r2SCAN+SOC predicts that KCd2AlF8 (space group P2/m) has a SOC-induced valence-band spin splitting of 0.00 meV, a linear-in-k valence-band spin-splitting parameter of 0.00 eV Å, a conduction band spin-splitting energy of 0.00 meV and a CB spin-splitting coefficient α of 0.00 eV Å. r2SCAN+SOC predicts that CsPO2S (space group P21/c) has a SOC-induced valence-band spin splitting of 0.00 meV, a linear-in-k valence-band spin-splitting parameter of 0.00 eV Å, a conduction band spin-splitting energy of 0.00 meV and a CB spin-splitting coefficient α of 0.00 eV Å. r2SCAN+SOC predicts that K2Si4O9 (space group P-1) has a SOC-induced valence-band spin splitting of 0.00 meV, a linear-in-k valence-band spin-splitting parameter of 0.00 eV Å, a conduction band spin-splitting energy of 0.00 meV and a CB spin-splitting coefficient α of 0.00 eV Å. r2SCAN+SOC gives GeN2I2 (space group C2/m) a SOC-induced valence-band spin splitting of 0.00 meV, a linear-in-k valence-band spin-splitting parameter of 0.00 eV Å, a conduction band spin-splitting energy of 0.00 meV and a CB spin-splitting coefficient α of 0.00 eV Å. r2SCAN+SOC predicts that AuAlS2 (space group P6_3/mmc) has a SOC-induced valence-band spin splitting of 0.00 meV, a linear-in-k valence-band spin-splitting parameter of 0.00 eV Å, a conduction band spin-splitting energy of 0.00 meV and a CB spin-splitting coefficient α of 0.00 eV Å. r2SCAN+SOC gives Cs2TlCd2F7 (space group I4/mmm) a SOC-induced valence-band spin splitting of 0.00 meV, a linear-in-k valence-band spin-splitting parameter of 0.00 eV Å, a conduction band spin-splitting energy of 0.00 meV and a CB spin-splitting coefficient α of 0.00 eV Å. r2SCAN+SOC gives C11H17NO3 (space group P1) a SOC-induced valence-band spin splitting of 0.00 meV and a conduction band spin-splitting energy of 0.00 meV. r2SCAN+SOC predicts that Cs3RhO3 (space group Cmcm) has a SOC-induced valence-band spin splitting of 0.00 meV, a linear-in-k valence-band spin-splitting parameter of 0.00 eV Å, a conduction band spin-splitting energy of 0.00 meV and a CB spin-splitting coefficient α of 0.00 eV Å. r2SCAN+SOC gives KCa2YBr8 (space group P2/m) a SOC-induced valence-band spin splitting of 0.00 meV, a linear-in-k valence-band spin-splitting parameter of 0.00 eV Å, a conduction band spin-splitting energy of 0.00 meV and a CB spin-splitting coefficient α of 0.00 eV Å. r2SCAN+SOC gives NaLiPbCl4 (space group Imma) a SOC-induced valence-band spin splitting of 0.00 meV, a linear-in-k valence-band spin-splitting parameter of 0.00 eV Å, a conduction band spin-splitting energy of 0.00 meV and a CB spin-splitting coefficient α of 0.00 eV Å. r2SCAN+SOC predicts that Ca2HgBr6 (space group C2/m) has a SOC-induced valence-band spin splitting of 0.00 meV, a linear-in-k valence-band spin-splitting parameter of 0.00 eV Å, a conduction band spin-splitting energy of 0.00 meV and a CB spin-splitting coefficient α of 0.00 eV Å. r2SCAN+SOC predicts that Ba2SnTe4 (space group P2_1/c) has a SOC-induced valence-band spin splitting of 0.00 meV, a linear-in-k valence-band spin-splitting parameter of 0.00 eV Å, a conduction band spin-splitting energy of 0.00 meV and a CB spin-splitting coefficient α of 0.00 eV Å. r2SCAN+SOC predicts that NaCa2NpO6 (space group R3) has a SOC-induced valence-band spin splitting of 48 meV, a linear-in-k valence-band spin-splitting parameter of 0.23 eV Å and a conduction band spin-splitting energy of 32 meV. r2SCAN+SOC gives InPaI6 (space group C2/m) a SOC-induced valence-band spin splitting of 0.00 meV, a linear-in-k valence-band spin-splitting parameter of 0.00 eV Å, a conduction band spin-splitting energy of 0.00 meV and a CB spin-splitting coefficient α of 0.00 eV Å. r2SCAN+SOC predicts that BaS3O9 (space group P2_1) has a SOC-induced valence-band spin splitting of 0.00 meV and a conduction band spin-splitting energy of 0.00 meV. r2SCAN+SOC gives chalcostibite CuSbS2 a SOC-induced valence-band spin splitting of 0.00 meV, a linear-in-k valence-band spin-splitting parameter of 0.00 eV Å, a conduction band spin-splitting energy of 0.00 meV and a CB spin-splitting coefficient α of 0.00 eV Å. r2SCAN+SOC predicts that Cs2Hg3Ge2S8 (space group P-1) has a SOC-induced valence-band spin splitting of 0.00 meV, a linear-in-k valence-band spin-splitting parameter of 0.00 eV Å, a conduction band spin-splitting energy of 0.00 meV and a CB spin-splitting coefficient α of 0.00 eV Å. r2SCAN+SOC predicts that KTaTeO6 (space group P-31c) has a SOC-induced valence-band spin splitting of 0.00 meV, a linear-in-k valence-band spin-splitting parameter of 0.00 eV Å, a conduction band spin-splitting energy of 0.00 meV and a CB spin-splitting coefficient α of 0.00 eV Å. r2SCAN+SOC gives In4SiS4 (space group Cc) a SOC-induced valence-band spin splitting of 21 meV and a conduction band spin-splitting energy of 14 meV. r2SCAN+SOC predicts that LaTiSbO6 (space group P-31c) has a SOC-induced valence-band spin splitting of 0.00 meV, a linear-in-k valence-band spin-splitting parameter of 0.00 eV Å, a conduction band spin-splitting energy of 0.00 meV and a CB spin-splitting coefficient α of 0.00 eV Å. r2SCAN+SOC predicts that SrSeO4 (space group Cmce) has a SOC-induced valence-band spin splitting of 0.00 meV, a linear-in-k valence-band spin-splitting parameter of 0.00 eV Å, a conduction band spin-splitting energy of 0.00 meV and a CB spin-splitting coefficient α of 0.00 eV Å. r2SCAN+SOC gives CsZnScTe2Se (space group Cmcm) a SOC-induced valence-band spin splitting of 0.00 meV, a linear-in-k valence-band spin-splitting parameter of 0.00 eV Å, a conduction band spin-splitting energy of 0.00 meV and a CB spin-splitting coefficient α of 0.00 eV Å. r2SCAN+SOC predicts that B4TeO8 (space group C2/c) has a SOC-induced valence-band spin splitting of 0.00 meV, a linear-in-k valence-band spin-splitting parameter of 0.00 eV Å, a conduction band spin-splitting energy of 0.00 meV and a CB spin-splitting coefficient α of 0.00 eV Å. r2SCAN+SOC gives CuInAl4S8 (space group R3m) a SOC-induced valence-band spin splitting of 11 meV and a conduction band spin-splitting energy of 0.00 meV.